Computed values

C8 Pb1 Si7 [F-43m] / r²SCAN / formation enthalpy -0.03 eV per atom
RuCu2Al [F-43m] / r2SCAN+rVV10 / formation enthalpy -0.17 eV per atom
La1 Pt2 Si1 [R-3m] / vdW-DF2 / formation enthalpy -0.96 eV per atom
FrRbNa2OBr2 [I4mm] / r²SCAN / formation enthalpy -1.66 eV per atom